Simulation summary

r2SCAN predicts that aluminum orthoarsenate (I-4, #82) (remark: without LO-TO splitting) has an ω_max(Γ) of 979 cm^-1. vdW-DF-cx gives CsAuS (Cmcm, #63) a volume per atom of 32.2 A^3/atom. optB86b-vdW predicts that LaPd2SiP (I4mm, #107) has a calculated bandgap energy of 0.00 eV. r2SCAN predicts that calcium perrhenate (P-3m1, #164) has a high-frequency dielectric constant of 2.52, a min. optical phonon freq. (Γ point) of 17 cm^-1 and a highest phonon frequency at Γ with the non-analytical term correction of 1036 cm^-1. PBEsol predicts that MgPd2Sn2 (P-3m1, #164) has a formation energy of -0.58 eV per atom. HSE06 gives RbZn2AsTe (P4/mmm, #123) a volume per atom of 27.8 A^3/atom. r2SCAN predicts that KHfF5 (P-1, #2) (remark: without LO-TO splitting) has an ω_max(Γ) of 598 cm^-1. HSE06 gives HgInAlTe4 (I-4) a calculated minimum direct band gap of 1.50 eV. r²SCAN+rVV10 predicts that Sn4Se3Cl2 (P-3m1, #164) has a largest principal effective mass of holes of 0.89 m_e, an energy separation to the next band at the valence band maximum of 0.94 eV, a smallest vertical gap to the next band up among states near the conduction band edge of 0.80 eV, a smallest separation ΔE_min to the next band for near-edge hole states of 0.71 eV, an energy of the lowest opposite-spin conduction state above the conduction band minimum of 0.00 eV and an absolute VBM offset between spin channels of 0.00 eV. r2SCAN predicts that TiTa7 (I4/mmm) (wavelength: 633, thickness: 10) has a C* of 13, an α_sol (flat surface) of 32 %, a luminous transmittance T_lum at a film thickness of 10 nm of 46 % and a spectral width of the hyperbolic region of 0.00 eV. r2SCAN gives CeZr2O6 (Pca21, #29) a net magnetization of 0.00 μB/atom. Experiment gives ZnSiAs2 (I-42d) a thermal conductivity of 14 W/(m K) (298 K). Boltzmann equation in r²SCAN predicts that chalcopyrite ZnSiAs2 (I-42d) (temperature: 300) has an average lattice thermal conductivity at room temperature (r2SCAN) of 22.1 W/(m·K), a smallest principal value of the lattice thermal conductivity tensor at room temperature from the Boltzmann transport equation with r²SCAN of 20.88 W/(m·K), a max/min LTC anisotropy at room temperature (DFT-r2SCAN + BTE) of 1.09, a mean phonon Γ/ω at room temperature (r2SCAN BTE) of 0.5 % and a fraction of the phonon thermal conductivity carried by interband tunneling at room temperature (r2SCAN BTE) of 1 %. PBEsol gives HfNb4SnC4 (R3m) an isochoric thermal pressure coefficient γV at room temperature calculated with PBEsol of 3.90 MPa/K and a magnitude of the PBEsol mean coefficient of linear thermal expansion αL at room temperature of 5.8 ppm/°C. PBEsol predicts that LiMg4Au5Ge5 (I-4) has a volume per atom of 19.3 A^3/atom. Boltzmann equation in r²SCAN+rVV10 gives palladium(II) selenite (C2/m, #12) a r2SCAN BTE lattice thermal conductivity at room temperature, averaged over x, y and z of 4.30 W/(m·K), a smallest principal value of the lattice thermal conductivity tensor at room temperature from the Boltzmann transport equation with r²SCAN of 1.74 W/(m·K) and a fraction of the phonon thermal conductivity carried by interband tunneling at room temperature (r2SCAN BTE) of 5 %. PBEsol predicts that HfTe (P4/nmm) has a logarithmically averaged phonon energy ħω_log of 9.3 meV, a λL (clean limit) of 84 nm, a clean-limit coherence length of 152 nm, a spread of SC gap Δ(k) over the FS of 123 % and a product λ⟨ω²⟩ of EPC constant and mean square phonon frequency of 84 meV². HSE06 predicts that Ba2NCl (R-3m, #166) has a calculated bandgap energy of 1.94 eV. r2SCAN predicts that TaSeS (R3m, #160) has a crystal density of 7.47 g/cm³, a decomposition energy ΔEd (compound minus competing phases) of 13 meV atom⁻¹, a cohesive energy Ec of 5.54 eV per atom and a DOS at the Fermi level of 0.54 per eV per atom. isotropic Eliashberg theory in PBEsol predicts that ThRuBi (F-43m, #216) has an isotropic Eliashberg Tc of 15.7 K. r2SCAN predicts that LiZnF3 (R3c, #161) has an electron Fröhlich coupling constant α of 3.68, a binding energy of the large electron polaron of 227.7 meV, an average LO phonon energy of 59 meV, an optical dielectric constant entering the Fröhlich polaron model of 2.27 and a static dielectric constant ε0 in the Fröhlich polaron model of 8.4. r²SCAN+rVV10 predicts that ScTeCl (Cmcm, #63) has a volume per atom of 27.7 A^3/atom. r²SCAN+rVV10 gives Cu2HgSiTe4 (Pmm2) a net magnetization of 0.00 μB/atom. r2SCAN gives LiBaP (P63/mmc, #194) (temperature: 600, doping: 20) an electron m*_cond at n = 10²⁰ cm⁻³ and 600 K of 0.51 m_e, a Nv*K* for electrons (n = 10²⁰ cm⁻³, T = 600 K) of 5.0, a doping-optimised n-type power factor along the most favourable axis at 600 K for a 10 fs scattering time of 48.2 μW/(cm K²), a p-type conductivity mass at 600 K and a doping level of 10²⁰ cm⁻³ of 0.77 m_e, a Fermi surface complexity factor at 600 K for a hole concentration of 10²⁰ cm⁻³ of 2.0 and a maximum p-type power factor along the best axis at 600 K (τ = 10 fs) of 28.2 μW/(cm K²). HSE06 gives BaLa2GeF4 (R-3m) a calculated bandgap energy of 0.83 eV.